Simulation summary

beta-carborundum, Ag substituting for Si, 3C polytype, charge -2, spin 1/2, about C3v symmetry, nucleus: Si with 4 C at 1.84 to 1.91 Å, 1.84 Å from the atom with the most spin, mean of 3 alike | PBEsol on HSE06 geometries (remark: a mean over unlike nuclei or directions; the isotropic part lacks core polarization) | A<sub>iso</sub>(²⁹Si): 13.5 MHz | anisotropic ²⁹Si hyperfine constant b (A∥ = a + 2b): -0.04 MHz